{"formula": "F-terminated monoclinic HfO2(001) (7.6 bridging F/nm²)", "case": "surface O atom (bonded to 2 Hf, and to Si of the adsorbate; 0.1 Å below the adsorbate-free surface's top heavy atom) beside reacted Si(OEt)4 (split into C6H15O3Si (on Hf and O) and C2H5O (on Hf)), areal coverage of 0.95 per square nanometer", "xc": "HSE06 ΔSCF on r²SCAN+rVV10 geometries", "remark": "its lab check passed, but had no case like this; one of several forms of this termination; the surface is metastable, as it has a lower form; other products may be lower", "O 1s core-level binding energy (CLBE, from the surface's pre-adsorption vacuum level, aligned to one measured peak) [eV]": 537.52, "oxygen 1s core-electron binding energy shift (ΔCEBE) from the same level in the substrate [eV]": 1.04}